Simulation summary

SrMo$_{2}$SnAs$_{6}$ in P$\bar{1}$ (spin-restricted) was studied in r2SCAN, where its V/N equals 22 Å3/atom.
Si2Se3 in R-3 was studied in r2SCAN+rVV10, where its V/N equals 28 Å3/atom.
Within r2SCAN+rVV10, TiAlAs$_{2}$ in P3m1 is found to have a V/N of 20 Å3/atom.
Within r2SCAN, Mn$_{2}$Fe$_{5}$GaN$_{8}$ in Cm is found to have a V/N of 11 Å3/atom.
CoRhS$_{3}$ in R$\bar{3}$ was studied in r2SCAN, where its V/N equals 15 Å3/atom.
BaCo2NbN3 in Pmc21 was studied in r2SCAN, where its V/N equals 14 Å3/atom.
FeGa4 in I-43d was studied in r2SCAN, where its V/N equals 18 Å3/atom.
FeCo$_{2}$Pd$_{2}$Pt in Amm2 was studied in r2SCAN, where its V/N equals 13 Å3/atom.
Within r2SCAN+rVV10, Y$_{2}$Cr$_{2}$S$_{5}$ in Pbam is found to have a V/N of 20 Å3/atom.
Within r2SCAN+U, Fe(BF$_{4}$)F in C2/c is found to have a V/N of 13 Å3/atom.
Within r2SCAN, Sc$_{2}$Mn$_{5}$ in P$\bar{1}$ is found to have a V/N of 17 Å3/atom.
Mg$_{5}$CdO$_{6}$ in C2/m was studied in r2SCAN, where its V/N equals 10 Å3/atom.
Within r2SCAN+U, Ba$_{2}$MnF$_{7}$ in C2/c is found to have a V/N of 15 Å3/atom.
K$_{2}$ZnSi in Cmcm was studied in r2SCAN, where its V/N equals 31 Å3/atom.
Within r2SCAN, In$_{2}$WO$_{3}$ in P$\bar{1}$ is found to have a V/N of 17 Å3/atom.
Within r2SCAN, CaPtGa$_{2}$O$_{5}$ in P2$_{1}$/m is found to have a V/N of 11 Å3/atom.